Simulation summary

[rev-vdW-DF2//r²SCAN+rVV10] a-InGaZnO₄ with a surface OH coverage of 6.9 per nm², tetrakis(dimethylamido)hafnium adsorbed on a full inhibitor layer of butanethiol (bound by BuSH + OH* → C4H9S* + H2O; 5.2 per nm²), less one molecule per cell,, surface cell area 1.16 nm² (remark: not checked against measurements; one patch of a glass that a learned potential made; the slab has a lower form): molecular adsorption energy (negative if bound) = -0.49 eV